- W4Mo [Fmmm], (010) surface, 4.5 Å film: DFT-PBEsol work function 4.66 eV
- HfSeTe, two-dimensional (2D) nanosheet: DFT-PBE (remark: doubtful) work function 4.71 eV
- Ta2WCo9 [R-3m, no. 166], (0001) facet, thickness t = 6.1 Å: DFT-PBEsol work function 5.09 eV
- TaSeS [R3m, no. 160], two-dimensional (2D) nanosheet, 3 layers thick: PBE+D3(BJ) (remark: doubtful) work function 5.73 eV
- PtNi2Al3 [Cmmm, no. 65], (100) facet, thickness t = 8.3 Å: DFT-PBEsol work function 4.84 eV
- SnCu, (10-10)-oriented film, thickness ≈ 11 Å, Bi substituted for the outermost Sn: r2SCAN+rVV10 work function 4.31 eV
- NiGa2S4, two-dimensional (2D) nanosheet: DFT-PBEsol work function 4.29 eV
- Ba4Sr [I4/m, no. 87], (100) facet, thickness t = 5.4 Å: DFT-PBE work function 0.66 eV
- TiNiSi2 [Pmmn, no. 59], (001) facet, thickness t = 9.7 Å: RPBE work function 3.25 eV
- Sb4S3Te3, neutral Sb-site vacancy (VSb) (next to 5 S and 1 Te) in a sheet, 20-atom supercell: DFT-PBEsol (remark: doubtful) work function 6.22 eV
- NiFe [R-3m], (10-10) surface, 5.0 Å film: DFT-PBE work function 4.17 eV
- Sn2GeSi, (010)-oriented film, film thickness ~8 Å, plane indexed on the ordered lattice, Pb replacing the outermost Ge atoms: DFT-PBEsol work function 4.09 eV